Calculated properties

Task: estimate the HSE06 on r2SCAN geometries result for an In atom (with a share of the trapped electrons; neighbours O at 2.19, 2.45 and 2.45 Å; nearest metal Ga at 2.81 Å; 2.55 Å from the defect) at an O vacancy holding one H (charge -1; as H on metal; the missing O was bonded to 1 Ga and 2 Zn; nearest metals Ga at 1.8 Å, Zn at 2.1 Å, In at 2.5 Å, Zn at 3.0 Å and Zn at 3.4 Å) in glassy InGaZnO4 (remark: such values missed their lab check, which had only other elements; a learned potential made the glass; metals trap two of the electrons, and in HSE06 such forms are almost never as stable as charge +1; includes a lasting rearrangement of the glass).
Answer: nuclear quadrupole interaction constant C_Q(¹¹⁵In) -393 MHz and η_Q 0.22

Task: estimate the HSE06 on r2SCAN geometries result for an In atom (bonded to 5 O; to 4 O without the defect; 1.88 Å from the defect) at an O vacancy (charge +2; the missing O was bonded to 3 In; nearest metals In at 1.9 Å, In at 2.1 Å, In at 2.6 Å, Zn at 2.9 Å and Zn at 3.3 Å) in a-InZnO (In:Zn = 1:1) (remark: such values missed their lab check, which had only other elements; a learned potential made the glass).
Answer: nuclear quadrupole interaction constant C_Q(¹¹⁵In) 377 MHz

Q: What does DFT-r2SCAN give for an In atom (bonded to 5 O; 2.59 Å from the defect) at interstitial H (charge +1; as a hydroxyl; nearest metals Ga at 2.5 Å, In at 2.6 Å, In at 2.6 Å, Zn at 2.8 Å and In at 2.9 Å) in amorphous In-Ga-Zn oxide (In:Ga:Zn = 2:1:1) (remark: such values missed their lab check, which had only other elements; a learned potential made the glass)?
A: The nuclear quadrupole interaction constant C_Q(¹¹⁵In) is 143 MHz and the η_Q is 0.34.

Q: What does DFT-r2SCAN give for an In atom (bonded to 5 O; 3.73 Å from the defect) at an O vacancy holding one H (charge +1; as H on metal; the missing O was bonded to 1 In and 2 Zn; nearest metals In at 1.8 Å, Zn at 2.1 Å, Zn at 2.7 Å, In at 3.6 Å and In at 3.6 Å) in a-InZnO (In:Zn = 5:1) (remark: such values missed their lab check, which had only other elements; a learned potential made the glass)?
A: The nuclear quadrupole interaction constant C_Q(¹¹⁵In) is 228 MHz and the η_Q is 0.41.

Task: estimate the LAK on r2SCAN geometries result for an In atom (bonded to 5 O at 2.08 to 2.26 Å) in glassy In2O3 (defect-free, quenched sample 2) (remark: such values missed their lab check, which had only other elements; a learned potential made the glass).
Answer: nuclear quadrupole interaction constant C_Q(¹¹⁵In) -117 MHz

Q: What does HSE06 on r2SCAN geometries give for an In atom (bonded to 5 O; 3.48 Å from the defect) at an O vacancy (charge 0; the missing O was bonded to 2 In and 2 Ga; nearest metals In at 2.1 Å, In at 2.1 Å, Ga at 2.1 Å, Ga at 2.4 Å and In at 3.5 Å) in amorphous In-Ga-Zn oxide (In:Ga:Zn = 3:2:1) (remark: such values missed their lab check, which had only other elements; a learned potential made the glass)?
A: The nuclear quadrupole interaction constant C_Q(¹¹⁵In) is -100 MHz.

Task: estimate the r2SCAN with semicore states result for an In atom (bonded to 5 O at 2.00 to 2.25 Å) in a-InGaO (In:Ga = 3:1) (defect-free, quenched sample 2) (remark: such values missed their lab check, which had only other elements; a learned potential made the glass).
Answer: nuclear quadrupole interaction constant C_Q(¹¹⁵In) -138 MHz

Q: What does LAK on r2SCAN geometries give for an In atom (bonded to 5 O; to 6 O without the defect; 2.22 Å from the defect) at an O vacancy (charge +2; the missing O was bonded to 3 In; nearest metals In at 1.9 Å, In at 2.2 Å, In at 2.6 Å, In at 3.5 Å and In at 3.7 Å) in In-Ga-Zn oxide (amorphous, 10:1:1 metal atomic ratio) (remark: such values missed their lab check, which had only other elements; a learned potential made the glass; the structure isn't a minimum in HSE06; includes a lasting rearrangement of the glass)?
A: The nuclear quadrupole interaction constant C_Q(¹¹⁵In) is -155 MHz.